{"compound": "Sr2Sc2O5", "space_group": "C2/m", "method": "DFT (r2SCAN)", "remark": "has imaginary modes", "softest phonon mode frequency (negative if unstable) [cm-1]": -33, "maximum phonon wavenumber [cm-1]": 717, "maximum ωLO(Γ) [cm-1]": 717}
{"compound": "TiMnFeSb", "space_group": "F-43m", "method": "DFT (r2SCAN)", "remark": "has imaginary modes", "softest phonon mode frequency (negative if unstable) [cm-1]": -36, "maximum phonon wavenumber [cm-1]": 247}